DFT results

DFT-LDA predicts that a neutral Te-on-In antisite (6-fold site) in a sheet of BiIn3Te6 (40-atom cell) (remark: doubtful) has a vacuum work function of 4.5 eV.
GGA-PBEsol gives a Ta substitutional on Ca (16-fold site) in Ca₃Ga₉Pt₂ in #12 (1 out of 6) an average DOS within approximately ±0.4 eV of the Fermi level of 0.309 states/eV per atom.
PBEsol+DMFT predicts that Ni₂Pb₂Sn₂Zn in #8 has a largest persistent d-electron local moment in the paramagnet of 0.042 μ_B, a largest instantaneous d-shell magnetic moment of 0.944 μ_B and a m*/m_band of 1.122.
HSE06 hybrid DFT gives the (110) surface of NiWO4 in P2/c (7.1 Å film) (remark: not the ground state) a maximum spin magnetic moment on a single atom of 1.714 μ_B.
Hartree-Fock predicts that CoLi₁₇O₁₈ in #8 (near configuration) has a M_tot per cell of 4 μ_B and a maximum spin magnetic moment on a single atom of 2.008 μ_B.
r2SCAN meta-GGA gives ordered Mg₀.₅Zn₁.₅Rh in #11 a closest atom–atom distance of 2.542 Å.
r2SCAN meta-GGA predicts that neutral Ga on the Mg site in Ca₂GaMg₃ in #166 (24-atom host supercell) has an average DOS within approximately ±0.4 eV of the Fermi level of 0.536 states/eV per atom.
r2SCAN+rVV10 predicts that the (010) surface of σ-Ni2P2O7 in P21/c (14.7 Å film) (remark: not the ground state) has a valence band maximum below the vacuum level of 7.1 eV.
HSEsol predicts that a Nb substitutional on Hf (site 1 of 2) in GeHf₂O₈Si in #35 (1 out of 8) has a calculated largest energy gap near the Fermi level of 2.212 eV, a calculated HOMO-LUMO energy gap ΔE_HL of 2.068 eV, a M_tot per cell of 1 μ_B and a maximum spin magnetic moment on a single atom of 0.428 μ_B.
HSE06 hybrid DFT gives the (101̄0) facet of Al₅NiSc₃ in #189 (film thickness 17.3 Å) an average DOS within approximately ±0.2 eV of the Fermi level of 0.436 states/eV per atom.
optB88-vdW predicts that Cr3Co in Cmcm (remark: doubtful) has a calculated bandgap energy of 0.0 eV.
PBEsol+D3(BJ) gives the (100) surface of CeTeCl in P4/nmm (4.4 Å film) a maximum spin magnetic moment on a single atom of 0.951 μ_B.